compound	symmetry	system	theory	remark	result
ruthenium monoaluminide	No. 221	suspended (110)-oriented film, 1.9 nm in thickness,, slab of 9 atomic layers, ordered N adlayer (7.9 atoms/nm²) on the top surface	r²SCAN	-	N height above the topmost atom of the film 1.00 Å; smallest N adatom–Al nearest-neighbour separation 1.89 Å; smallest N adatom–Ru nearest-neighbour separation 1.92 Å
Mo on S's site beside a vacancy of S in the same plane in free-standing monolayer 2H-MoS2	-	-	HSE06	may be a broken-symmetry spin state; such sites, shapes and spins missed their lab check	net spin magnetic moment (q = -1) 1 μ_B
pre-reactive complex for WCl5 + SiH(OSiH3)3 → W(Si(OSiH3)3)Cl4 + HCl (gas phase)	-	doublet; second reactant: a molecular model of a hydride; surface modeled: silica	ωB97X-D3(BJ)	-	W-Cl bond length (bond that breaks during the reaction) 2.33 Å; MBO of the W–Cl bond that breaks in the reaction 1.00; H-Si bond length (bond that breaks during the reaction) 1.46 Å; MBO of the H–Si bond that breaks in the reaction 0.99; W–Si separation for the bond created by the reaction 3.42 Å; Mayer bond order (MBO) of the W–Si bond created during the reaction 0.00
InGaZnO4 (R3m) with Ti on 4% of the Ga sites (4.9×10²⁰ cm⁻³)	-	crystal with Ga and Zn in separate layers, periodic array of neutral dopants, at the undoped r2SCAN lattice, no spin-orbit coupling	LAK on r2SCAN geometries	not checked against measurements	free-electron density normalized to the dopant density (n/N_dop) 1